Within r²SCAN, Li2O [I4_1/amd, tetragonal] is found to have a calculated band gap of 3.25 eV. Experiment gives Li2O (Fm-3m) a band gap of 8.0 eV (single crystal).
Within r²SCAN, Sr2La3Sb3O14 [R-3m, rhombohedral] (spin-unpolarized) is found to have a calculated band gap of 2.95 eV.
HfGeSi [Cmcm] was studied in optB86b-vdW, where its calculated band gap equals 0.00 eV.
Ba2Hg(BO3)2 [Aea2] was studied in r2SCAN0, where its calculated band gap equals 5.38 eV.
Within HSE06, Y2Bi4O8Te [P4/mmm, tetragonal] is found to have a calculated band gap of 0.89 eV.
Within DD-r2SCANH with spin-orbit coupling, AlAs [P4_2/mnm, tetragonal] is found to have a calculated band gap of 2.31 eV. Experimentally, AlAs (F-43m) has a band gap of 2.15 eV (300 K).
Within HSE06, LiSbO2 [P2_1/c, monoclinic] is found to have a calculated band gap of 3.77 eV.
ReAlSi [I4mm, tetragonal] was studied in HSE06, where its calculated band gap equals 0.81 eV.
Ca2InGa2GeSi2O12F [P2_1/m, monoclinic] was studied in G0W0 with spin-orbit coupling, where its calculated band gap equals 5.27 eV.
PtS [P42/m] was studied in HSE06, where its calculated band gap equals 1.28 eV. In the lab, PtS (tetragonal, B17, P42/mmc) shows a band gap of 0.64 eV (polycrystal, thermal gap, p-type).
ScGa7N8 [Cm] was studied in an optimally tuned hybrid with spin-orbit coupling, where its calculated band gap equals 3.61 eV.
Within r²SCAN, ScNb3O8 [P-4m2] is found to have a calculated band gap of 0.00 eV.
Within HSE06, CuB3SeS3 [C2/m, monoclinic] is found to have a calculated band gap of 2.29 eV.
Sb2PTe3I3 [P31m, trigonal] was studied in HSE06, where its calculated band gap equals 1.15 eV.
Within r2SCANh, Zn2SnGeN4 [Pc, monoclinic] is found to have a calculated band gap of 2.06 eV.
Within HSE06+D3, CsIBr2 [P6_3/mmc, hexagonal] is found to have a calculated band gap of 2.85 eV.
Within r2SCAN0, Rb2HfO3 [P2_1/m, monoclinic] is found to have a calculated band gap of 5.29 eV.
Within HSE06, In7Ir9S24 [R3, rhombohedral] is found to have a calculated band gap of 1.70 eV.
Within HSE06, AuZn2AlPo4 [I-42m, tetragonal] is found to have a calculated band gap of 0.00 eV.
Within DD-r2SCANH with spin-orbit coupling, ordered Ga2Te1.75Se1.25 [P1, triclinic] is found to have a calculated band gap of 2.00 eV.
Hg3O(NO3)N [P3m1, trigonal] was studied in HSE06, where its calculated band gap equals 2.49 eV.
Within r2SCAN+rVV10, Ba5SrTe2O12 [P-1, triclinic] is found to have a calculated band gap of 4.11 eV.
Within an optimally tuned hybrid, chalcopyrite-type LiPN2 is found to have a calculated band gap of 5.96 eV.
Within PBEsol, TaNiB2 [C2/m] is found to have a calculated band gap of 0.00 eV.